{"formula": "silanol-terminated SiO2(101) in the α-cristobalite structure, α_OH = 4.9 OH/nm² (single silanols only)", "case": "reaction O-AlMe2* + H2O → O-AlMe(OH)* + CH4 (co-reactant's ligand exchange; following O-H* + AlMe3 → O-AlMe2* + CH4; the grafted Al is bonded to one O and one OH of the surface), 1.63 nm² slab cell", "xc": "r²SCAN+rVV10", "remark": "not checked against measurements", "E_ads of the unreacted molecule (negative = bound) [eV]": -0.94, "net reaction energy including product desorption, from separated reactants to separated products [eV]": -1.53, "reaction energy for the lowest-energy site found, between separated reactants and separated products [eV]": -1.90, "ΔE_rxn from the separated reactants to the adsorbed products, prior to desorption [eV]": -1.21}
{"formula": "clean (2×1)-reconstructed Si0.5Ge0.5(001)", "case": "reaction AsH3(g) → AsH2* + H* (dissociative adsorption) at the two atoms of one dimer (bare Si and bare Si), 2.46 nm² slab cell", "xc": "RPBE//r²SCAN+rVV10", "remark": "not checked against measurements; one random arrangement of the alloy", "E_ads of the unreacted molecule (negative = bound) [eV]": -0.45, "E(product) − E(separated reactants) [eV]": -1.77}